DFT results

Task: estimate the r2SCAN result for a neutral oxygen vacancy defect in trigonal Mg$_2$Mn$_2$Ta$_2$O$_9$ [No. 165] (O-rich).
Answer: energy of formation 5.5 eV

Task: estimate the r2SCAN result for the (001) surface of Ba3Ta2O7 [I4/mmm].
Answer: vacuum work function 2.5 eV

Task: estimate the RPBE result for the (10-10) surface of ScTaN2 [P63/mmc].
Answer: O adsorption energy (RPBE) -2.455 eV

Task: estimate the r2SCAN, against HSE06's band edges result for silver incorporated on the silicon sublattice in wurtzite silicon carbide.
Answer: donor level below the CBM 2.97 eV, acceptor charge transition level referenced to the VBM 1.62 eV and deepest defect level measured from the nearest band edge 1.55 eV